Simulation summary

1. Ba<sub>2</sub>SrTi<sub>2</sub>S<sub>6</sub>(001) slab (space group I4/mmm, no. 139): r²SCAN surface energy 0.27 J/m2
2. CsMgAlF<sub>6</sub>(211) slab (space group Imma, no. 74): r²SCAN surface energy 0.74 J/m2
3. Lu<sub>2</sub>Fe<sub>9</sub>Ga(21-30) slab (space group P-6m2, no. 187): r²SCAN surface energy 1.97 J/m2
4. Re<sub>3</sub>Al(210) slab (space group Pm-3n, no. 223): GGA-PBEsol surface energy 2.61 J/m2
5. Be<sub>2</sub>Nb<sub>2</sub>O<sub>7</sub>(101) slab (space group P-1, no. 2): GGA-PBEsol surface energy 0.77 J/m2
6. Be4VO5 (space group P3m1), (01-11) surface: r2SCAN+U (remark: may be polar) surface energy 1.69 J/m2
7. Cu<sub>3</sub>TaSe<sub>3</sub>S(10-11) slab (space group R3m, no. 160): r²SCAN (remark: may be polar) surface energy 0.65 J/m2
8. ZrNb<sub>3</sub>Fe<sub>8</sub>(01-12) slab (space group P-3m1, no. 164): r²SCAN surface energy 2.63 J/m2